Task: estimate the r2SCAN+rVV10 result for OsTlNaCl$_6$ (C2).
Answer: formation energy per atom -1.10 eV per atom

Q: What does r2SCAN+rVV10 give for ZrPoS (P3m1)?
A: The density of states at the Fermi energy is 0.26 per eV per atom.

Task: estimate the r2SCAN meta-GGA result for HgMo6S8 (R-3).
Answer: formation energy per atom -0.74 eV per atom

Task: estimate the r2SCAN meta-GGA result for Ba2Eu2ZnPtO8 (Pnma).
Answer: principal component of the electric field gradient at the zinc site 3.74 ×10²¹ V/m², electric field gradient asymmetry η at the zinc nucleus 0.22, absolute value of the nuclear quadrupole coupling constant of zinc 11.0 MHz and highest pure quadrupole resonance frequency of zinc 3.28 MHz